DFT results

rhombohedral Ga2In2PSb3 (space group R3m, No. 160), +1% biaxial strain in the (0001) plane by PBE+D3 => N(EF) 0.110 states/eV per atom, E(ε) − E(0) 1.717 meV atom⁻¹, mean in-plane stress σ∥ (positive = tensile) 0.907 GPa